{"compound": "amorphous In-Ga-Zn oxide (In:Ga:Zn = 5:1:6)", "system": "Zn atom (bonded to 4 O; 3.85 Å from the defect) at an O vacancy (charge 0; the missing O was bonded to 4 In; nearest metals In at 1.5 Å, In at 2.1 Å, In at 2.2 Å, In at 2.6 Å and Zn at 3.7 Å)", "method": "r2SCAN", "remark": "such values missed their lab check; a learned potential made the glass", "⁶⁷Zn NMR quadrupolar coupling parameter C_Q [MHz]": 18.7, "EFG asymmetry parameter η": 0.59}
{"compound": "formation of neutral [Al(C4H3O6)(H2O)3] plus H2O and H⁺ from the [Al(C4H4O6)(H2O)4]⁺ cation in water", "system": "ligand, in any protonation state: L-tartrate", "method": "PBE0-D3(BJ)/SMD//B3LYP-D4 with 12 explicit outer waters", "remark": "the same calculation in ωB97M-V/SMD missed its lab check; the method's mean absolute error on like measurements is 2.2 log units", "pK_a at 25 °C": 0.8}
{"compound": "rearranged form of bare β-Si3N4(0001), after replacing 2 N by 3 O at 4.0 places per nm²", "system": "1.50 nm^2 surface supercell", "method": "r2SCAN+rVV10", "remark": "a rebuilt layer, which a real surface needn't reach; from a provisional projection", "ICOHP(O-Si), mean for added O bonded to 2 Si [eV]": -8.69, "average O–Si ICOBI of added O atoms coordinated to 2 Si": 0.76}
{"compound": "gaseous HNMe2", "system": "name: dimethylamine", "method": "binary-encounter-Bethe (BEB) theory on Hartree-Fock orbitals with an ωB97M-V threshold", "maximum total ionisation cross section by electron impact [Å²]": 8.25}
{"compound": "gaseous MoHF3", "system": "name: trifluorohydridomolybdenum", "method": "ωB97M-V//ωB97X-D3(BJ)", "remark": "the singlet is spin-contaminated, so the true gap is probably about twice this", "electronic energy difference (singlet minus triplet) [eV]": 0.39}
{"compound": "V_O near the interface of SiO2 on Si0.5Ge0.5(001), Si0.5Ge0.5 lattice-matched in plane to Si", "system": "0.9 Å into the Si0.5Ge0.5 from interface 1, total charge 0, reaction: Si-Si + H2 → Si-H + H-Si", "method": "HSE06", "remark": "one path at one site in one model; not checked against measurements", "E_a,rev [eV]": 2.08}
{"compound": "bulk GaN (P63mc) in which silicon occupies 2.78% of the nitrogen positions (impurity density 1.2×10²¹ cm⁻³)", "system": "non-SOC calculation, ordered array of neutral impurities, host at its undoped r2SCAN lattice constants", "method": "LAK on r2SCAN geometries", "remark": "not checked against measurements", "total magnetic moment per dopant [μB]": 1, "local magnetic moment of Si [μB]": 0.19, "moment carried by the atoms neighbouring silicon [μB]": 0.16}
{"compound": "a free-standing (001) film of 3 cation layers cut from α-PbO2-type (Pbcn) TiO2", "system": "indexed on a 4.5 × 5.5 × 4.9 Å cell, bare", "method": "r2SCAN+rVV10", "remark": "not checked against measurements; the k-mesh can miss a band edge", "IP (average of both sides) [eV]": 6.96, "EA (average of both surfaces) [eV]": 4.44, "calculated bandgap energy (counting any surface states) [eV]": 2.53}